Simulation summary

r2SCAN shifted to the HSE06 gap predicts that LiScP2O7 (lithium scandium pyrophosphate) (P2_1, No. 4) has a static index of refraction (electronic only) of 1.60, a high-frequency relative permittivity of 2.57, a 589 nm refractive index of 1.62, a long-wavelength birefringence of 0.022, a birefringence value (Δn) at λ = 589 nm of 0.023 and an Abbe number of 66.
r2SCAN+rVV10 shifted to the HSE06 gap predicts that C10H21ClN2O (P2_1, No. 4) has a static index of refraction (electronic only) of 1.66, a high-frequency relative permittivity of 2.77, a 589 nm refractive index of 1.70, a long-wavelength birefringence of 0.024, a birefringence value (Δn) at λ = 589 nm of 0.042 and an Abbe number of 25.
r2SCAN+rVV10 shifted to the HSE06 gap gives MgCdGeCl6 (P4_2nm, No. 102) a static index of refraction (electronic only) of 1.96, a high-frequency relative permittivity of 3.85, a 589 nm refractive index of 2.02, a long-wavelength birefringence of 0.034, a birefringence value (Δn) at λ = 589 nm of 0.031 and an Abbe number of 21.
r2SCAN+rVV10 shifted to the HSE06 gap gives C16H13Br2NO (P2_1/m, No. 11) a static index of refraction (electronic only) of 1.91, a high-frequency relative permittivity of 3.63, a 589 nm refractive index of 2.01, a long-wavelength birefringence of 0.567, a birefringence value (Δn) at λ = 589 nm of 0.745 and an Abbe number of 8.5.
r2SCAN shifted to the HSE06 gap gives Ag2CuPdF6 (P2_1/c, No. 14) a static index of refraction (electronic only) of 1.83, a high-frequency relative permittivity of 3.37, a 589 nm refractive index of 1.90, a long-wavelength birefringence of 0.036, a birefringence value (Δn) at λ = 589 nm of 0.044 and an Abbe number of 14.
r2SCAN+U+rVV10 shifted to the HSE06 gap gives Cs2TlTiCl6 (P-1, No. 2) a static index of refraction (electronic only) of 1.80, a high-frequency relative permittivity of 3.25, a 589 nm refractive index of 1.85, a long-wavelength birefringence of 0.015, a birefringence value (Δn) at λ = 589 nm of 0.015 and a direct absorption edge (α = 1 μm⁻¹) of 2.92 eV.
r2SCAN+U shifted to the HSE06 gap predicts that Pb2MnAlO2(BO3)2 (P2_1/c, No. 14) has a static index of refraction (electronic only) of 1.99, a high-frequency relative permittivity of 3.97, a 589 nm refractive index of 2.04, a long-wavelength birefringence of 0.139, a birefringence value (Δn) at λ = 589 nm of 0.155 and an Abbe number of 24.
r2SCAN shifted to the HSE06 gap predicts that ZrCuSiAs-type LaZnAsO (P4/nmm, No. 129) has a static index of refraction (electronic only) of 2.94, a high-frequency relative permittivity of 8.64, a 589 nm refractive index of 3.27, a long-wavelength birefringence of 0.182, a birefringence value (Δn) at λ = 589 nm of 0.303 and a direct absorption edge (α = 1 μm⁻¹) of 2.53 eV.
r2SCAN+U shifted to the HSE06 gap predicts that Tl2CdNiF6 (Fm-3m) has a static index of refraction (electronic only) of 1.80, a high-frequency relative permittivity of 3.25, a 589 nm refractive index of 1.84, an Abbe number of 33, a direct absorption edge (α = 1 μm⁻¹) of 4.94 eV and a computed absorption edge offset above Eg of 0.26 eV.
r2SCAN+rVV10 shifted to the HSE06 gap predicts that CsRbPdI4 (Pmmm, No. 47) has a static index of refraction (electronic only) of 1.93, a high-frequency relative permittivity of 3.74, a 589 nm refractive index of 2.07, a long-wavelength birefringence of 0.324, a birefringence value (Δn) at λ = 589 nm of 0.477 and a direct absorption edge (α = 1 μm⁻¹) of 2.73 eV.
r2SCAN shifted to the HSE06 gap predicts that SrSO3 (strontium sulfite) (Pnma, No. 62) has a static index of refraction (electronic only) of 1.74, a high-frequency relative permittivity of 3.04, a 589 nm refractive index of 1.76, a long-wavelength birefringence of 0.054, a birefringence value (Δn) at λ = 589 nm of 0.057 and an Abbe number of 54.
r2SCAN shifted to the HSE06 gap predicts that Ba11(CN2)2N6 (P4_2/mnm, No. 136) has a static index of refraction (electronic only) of 2.45, a high-frequency relative permittivity of 5.98, a 589 nm refractive index of 2.91, a long-wavelength birefringence of 0.091, a birefringence value (Δn) at λ = 589 nm of 0.254 and a direct absorption edge (α = 1 μm⁻¹) of 1.67 eV.
r2SCAN+rVV10 shifted to the HSE06 gap gives NiC6N2H4Br2 (Pmc2_1, No. 26) a static index of refraction (electronic only) of 1.91, a high-frequency relative permittivity of 3.66, a 589 nm refractive index of 1.99, a long-wavelength birefringence of 0.273, a birefringence value (Δn) at λ = 589 nm of 0.310 and an Abbe number of 14.
r2SCAN+rVV10 shifted to the HSE06 gap predicts that BaSe2O5 (barium diselenite) (C2/c, No. 15) has a static index of refraction (electronic only) of 1.93, a high-frequency relative permittivity of 3.72, a 589 nm refractive index of 1.98, a long-wavelength birefringence of 0.144, a birefringence value (Δn) at λ = 589 nm of 0.178 and an Abbe number of 25.
r2SCAN+rVV10 shifted to the HSE06 gap gives RhClF8 (P-1, No. 2) a static index of refraction (electronic only) of 1.85, a high-frequency relative permittivity of 3.44, a 589 nm refractive index of 1.90, a long-wavelength birefringence of 0.242, a birefringence value (Δn) at λ = 589 nm of 0.272 and a direct absorption edge (α = 1 μm⁻¹) of 2.03 eV.
r2SCAN+rVV10 shifted to the HSE06 gap gives C20H11ClN2O3 (P-1) a static index of refraction (electronic only) of 1.93, a high-frequency relative permittivity of 3.72, a 589 nm refractive index of 1.97, a long-wavelength birefringence of 0.483, a birefringence value (Δn) at λ = 589 nm of 0.628 and a direct absorption edge (α = 1 μm⁻¹) of 1.74 eV.
r2SCAN shifted to the HSE06 gap gives ScIn2NpO8 (Cmmm, No. 65) a static index of refraction (electronic only) of 2.19, a high-frequency relative permittivity of 4.78, a 589 nm refractive index of 2.30, a long-wavelength birefringence of 0.173, a birefringence value (Δn) at λ = 589 nm of 0.184 and a direct absorption edge (α = 1 μm⁻¹) of 2.52 eV.
r2SCAN shifted to the HSE06 gap gives Li5AlCl8 (Cmmm, No. 65) a static index of refraction (electronic only) of 1.71, a high-frequency relative permittivity of 2.91, a 589 nm refractive index of 1.72, a long-wavelength birefringence of 0.007, a birefringence value (Δn) at λ = 589 nm of 0.008 and an Abbe number of 53.
r2SCAN+rVV10 shifted to the HSE06 gap gives Na3TlIn2Br6 (C2/m, No. 12) a static index of refraction (electronic only) of 2.03, a high-frequency relative permittivity of 4.12, a 589 nm refractive index of 2.12, a long-wavelength birefringence of 0.070, a birefringence value (Δn) at λ = 589 nm of 0.076 and an Abbe number of 14.
r2SCAN shifted to the HSE06 gap gives IrBiSb (P21/c) a static index of refraction (electronic only) of 5.23, a high-frequency relative permittivity of 27.3, a 589 nm refractive index of 4.48, a long-wavelength birefringence of 0.773, a birefringence value (Δn) at λ = 589 nm of 0.431 and a direct absorption edge (α = 1 μm⁻¹) of 0.68 eV.
r2SCAN+rVV10 shifted to the HSE06 gap gives Hg2IBr (I4mm, No. 107) a static index of refraction (electronic only) of 2.57, a high-frequency relative permittivity of 6.60, a 589 nm refractive index of 2.85, a long-wavelength birefringence of 0.804, a birefringence value (Δn) at λ = 589 nm of 1.144 and a direct absorption edge (α = 1 μm⁻¹) of 3.04 eV.
r2SCAN+rVV10 shifted to the HSE06 gap gives LaCuSe2 (P21/c) a static index of refraction (electronic only) of 3.05, a high-frequency relative permittivity of 9.31, a 589 nm refractive index of 3.49, a long-wavelength birefringence of 0.132, a birefringence value (Δn) at λ = 589 nm of 0.080 and a direct absorption edge (α = 1 μm⁻¹) of 0.73 eV.
r2SCAN+rVV10 shifted to the HSE06 gap gives C6H6N9Na3O3 (P-62c) a static index of refraction (electronic only) of 1.74, a high-frequency relative permittivity of 3.01, a 589 nm refractive index of 1.78, a long-wavelength birefringence of 0.401, a birefringence value (Δn) at λ = 589 nm of 0.444 and an Abbe number of 24.
r2SCAN+rVV10 shifted to the HSE06 gap gives C12H9I2N3Pb (Cc, No. 9) a static index of refraction (electronic only) of 2.11, a high-frequency relative permittivity of 4.45, a 589 nm refractive index of 2.29, a long-wavelength birefringence of 0.374, a birefringence value (Δn) at λ = 589 nm of 0.517 and a direct absorption edge (α = 1 μm⁻¹) of 2.53 eV.
r2SCAN+rVV10 shifted to the HSE06 gap gives BaYAuTe2Se (Cmcm, No. 63) a static index of refraction (electronic only) of 2.89, a high-frequency relative permittivity of 8.38, a 589 nm refractive index of 3.37, a long-wavelength birefringence of 0.028, a birefringence value (Δn) at λ = 589 nm of 0.171 and a direct absorption edge (α = 1 μm⁻¹) of 1.97 eV.
r2SCAN+rVV10 shifted to the HSE06 gap predicts that Au2In2Se3S (C2) has a static index of refraction (electronic only) of 2.80, a high-frequency relative permittivity of 7.82, a 589 nm refractive index of 3.19, a long-wavelength birefringence of 0.143, a birefringence value (Δn) at λ = 589 nm of 0.238 and a direct absorption edge (α = 1 μm⁻¹) of 2.24 eV.
r2SCAN shifted to the HSE06 gap gives Ag2Nb2(P2O7)3 (P6_3/m, No. 176) a static index of refraction (electronic only) of 1.77, a high-frequency relative permittivity of 3.15, a 589 nm refractive index of 1.86, a long-wavelength birefringence of 0.056, a birefringence value (Δn) at λ = 589 nm of 0.078 and a direct absorption edge (α = 1 μm⁻¹) of 2.75 eV.
r2SCAN+U shifted to the HSE06 gap predicts that TaMo2O8 (Cm, No. 8) has a static index of refraction (electronic only) of 2.14, a high-frequency relative permittivity of 4.58, a 589 nm refractive index of 2.41, a long-wavelength birefringence of 0.051, a birefringence value (Δn) at λ = 589 nm of 0.166 and a direct absorption edge (α = 1 μm⁻¹) of 2.11 eV.
r2SCAN+rVV10 shifted to the HSE06 gap gives C18H10F8 (P-1, No. 2) a static index of refraction (electronic only) of 1.91, a high-frequency relative permittivity of 3.66, a 589 nm refractive index of 2.20, a long-wavelength birefringence of 0.916, a birefringence value (Δn) at λ = 589 nm of 1.498 and a direct absorption edge (α = 1 μm⁻¹) of 2.78 eV.
r2SCAN shifted to the HSE06 gap gives Ag2MoO4 (silver molybdate) (Fd-3m, No. 227) a static index of refraction (electronic only) of 2.19, a high-frequency relative permittivity of 4.81, a 589 nm refractive index of 2.27, an Abbe number of 20, a direct absorption edge (α = 1 μm⁻¹) of 4.04 eV and a computed absorption edge offset above Eg of 0.45 eV.
r2SCAN shifted to the HSE06 gap predicts that CsY2Ag3S5 (Cmcm, No. 63) has a static index of refraction (electronic only) of 2.45, a high-frequency relative permittivity of 5.99, a 589 nm refractive index of 2.62, a long-wavelength birefringence of 0.066, a birefringence value (Δn) at λ = 589 nm of 0.096 and a direct absorption edge (α = 1 μm⁻¹) of 2.78 eV.
r2SCAN shifted to the HSE06 gap predicts that Ca7SnN6 (Ibam, No. 72) has a static index of refraction (electronic only) of 2.34, a high-frequency relative permittivity of 5.48, a 589 nm refractive index of 2.54, a long-wavelength birefringence of 0.101, a birefringence value (Δn) at λ = 589 nm of 0.123 and a direct absorption edge (α = 1 μm⁻¹) of 2.37 eV.